Computed values

orthorhombic Al3As3Ga2P2(100) surface (No. 44), 7.9-Å-thick slab by HSEsol => theoretical E_g^dir 2.215 eV
rhombohedral GaInSe2 (No. 160) by HSE06@PBE => theoretical E_g^dir 0.954 eV